* a-Sb28Se52S20 (at.%): r²SCAN+rVV10 (remark: a learned potential made the glass) harmonic heat capacity (500 K) 0.300 J/(g K), harmonic heat capacity (600 K) 0.302 J/(g K)
* a-Zr0.54Y0.46O1.64N0.09: r²SCAN+rVV10 (remark: a learned potential made the glass; this method failed its lab check; its conductivities tend to be low) Allen-Feldman thermal conductivity (100 K) 0.489 W/(m K), Allen-Feldman thermal conductivity (150 K) 0.679 W/(m K), Allen-Feldman thermal conductivity (200 K) 0.807 W/(m K), Allen-Feldman thermal conductivity (250 K) 0.894 W/(m K), Allen-Feldman thermal conductivity (400 K) 1.02 W/(m K), Allen-Feldman thermal conductivity (500 K) 1.06 W/(m K)
* a-SiO2–ZnO (72 mol% SiO2, 28 mol% ZnO): r²SCAN+rVV10 (remark: a learned potential made the glass) mean Born charge (O) -1.66 e, mean Born charge (Si) 3.20 e, mean Born charge (Zn) 1.97 e
* a-Ta2O5–SiO2–HfO2 (34.2 mol% Ta2O5, 47 mol% SiO2, 18.8 mol% HfO2): r²SCAN+rVV10 (remark: a learned potential made the glass; the cells have voids) harmonic heat capacity (100 K) 0.144 J/(g K), harmonic heat capacity (150 K) 0.212 J/(g K), harmonic heat capacity (200 K) 0.267 J/(g K), harmonic heat capacity (250 K) 0.310 J/(g K), harmonic heat capacity (300 K) 0.344 J/(g K), harmonic heat capacity (400 K) 0.392 J/(g K)